DFT results

Calculations on a film, in (10-10) orientation, of Na3Bi (~9 Å thick, outermost Na replaced by Li) with PBEsol+D3(BJ) yield an E_vac − E_VBM of 3.42 eV. With AM05, we obtain for the (110) surface of HfNF (F-43m) (16.3 Å film) an E_vac − E_VBM of 4.81 eV. With LDA, we obtain for the (100) surface of Ga3Al2As5 (Imm2) (8.1 Å film) an E_vac − E_VBM of 5.24 eV. With PBEsol, we obtain for a hexagonal La2O3(0001) slab (P-3m1) (18.1 Å thick film) an E_vac − E_VBM of 5.52 eV. As measured, SnS (Pnma) has an ionisation energy of 4.71 eV (single crystal, 300 K, XPS). Calculations on a sheet of α-SnS (Pnma) (5 layers) with r2SCAN yield an E_vac − E_VBM of 4.50 eV. In experiments on ZnTe (cubic), the ionisation energy is 5.76 eV (298 K, photoelectric threshold). With HSE06@PBE, we obtain for a hexagonal ZnTe(11-20) slab (P63mc) (6.5 Å thick film) an E_vac − E_VBM of 5.99 eV. Calculations on an YAl2N3(110) slab (Cmc21) (10.0 Å thick film) with HSE06@PBE yield an E_vac − E_VBM of 4.56 eV. Calculations on an Al3N2As(100) slab (Imm2) (9.9 Å thick film) with PBE+D3(BJ) yield an E_vac − E_VBM of 5.07 eV. Calculations on a two-dimensional crystal of BiNbC2 (R3m) (layer count 1) with PBE (remark: doubtful) yield an E_vac − E_VBM of 5.76 eV. Calculations on a sheet of Al3BN4 with HSEsol yield an E_vac − E_VBM of 6.21 eV. Calculations on a sheet of SnBiSbTe4 (R3m) (2 layers) with rev-vdW-DF2 (remark: doubtful) yield an E_vac − E_VBM of 5.04 eV. In experiments on CdF2 (Fm-3m), the ionisation energy is 11.7 eV (photoemission threshold, Ar-sputtered and annealed surface, UPS). With PBEsol, we obtain for a fluorite CdF2(111) slab (Fm-3m) (19.0 Å thick film) an E_vac − E_VBM of 8.21 eV.